Simulation summary

Formula  Symmetry  Theory  Standard deviation of the hydrogen adsorption energy over the BEEF-vdW ensemble [eV]  Standard deviation of the sulfur adsorption energy over the BEEF-vdW ensemble [eV]  Bayesian error estimate (BEEF-vdW) for the difference in hydrogen and sulfur adsorption energies [eV]
NiAs2 (001)  #61  the study of adsorption in BEEF-vdW (on RPBE's structures)  0.21  0.35  0.15